{"formula": "Ta3NbC4", "sg": "C2/m", "xc": "r²SCAN", "atomic volume [Å³/atom]": 11.2}
{"formula": "SiSbAsO₇", "sg": "P6₃", "xc": "r²SCAN", "hole effective mass (harmonic mean over directions) [mₑ]": 2.772}